Calculations on AgCuCdSnSe2S2 in C2 (1 + 1 superlattice) with HSE06 hybrid DFT yield a calculated E_g of 0.8 eV. With r2SCAN meta-GGA, we obtain for CaZnP in C2/m a median energy of optical transitions of 3.725 eV. Calculations on CdZn2BiSb in P3m1 (1 + 1 superlattice) with r2SCAN meta-GGA yield a mean atomic volume of 25 Å^3/atom. Calculations on PNBr2 in Cmc21 with rev-vdW-DF2 yield an electron effective mass m* of 1.17 mₑ. Calculations on niobium selenide (Nb2Se3) in P21/m with TASK yield a near-Fermi-level density of states (DOS, window half-width ≈ 0.4 eV) of 0.423 states/eV per atom. Calculations on chromium molybdenum phosphide (CrMoP2) in P-6m2 (4 + 4 superlattice) with MACE-MPA-0 (machine-learned potential) yield a mean atomic volume of 13 Å^3/atom. Calculations on SnNb2SiAs2 in P-4m2 (1 + 1 superlattice) with HSE06 hybrid DFT yield a calculated E_g of 0.0 eV. Calculations on VZnAlGa intermetallic in Pmm2 (2 + 2 superlattice) with PBEsol+DMFT yield a maximum dynamically screened moment of a d shell in the paramagnetic state of 0.501 μB, a largest instantaneous d-shell moment m_inst of 2.005 μB and a QP mass enhancement of 1.457.